formula  system  functional  remark  nuclear quadrupole coupling constant C_Q of ⁶⁷Zn [MHz]
InGaZnO4 in a low-density amorphous state at 5.53 g/cm³  Zn atom (bonded to 4 O; 2.90 Å from the defect) at interstitial H (charge +1; as a hydroxyl; nearest metals Zn at 2.5 Å, Ga at 2.7 Å, In at 2.8 Å, Zn at 2.9 Å and Zn at 3.0 Å)  HSE06 on r2SCAN geometries  such values missed their lab check; a learned potential made the glass  31.3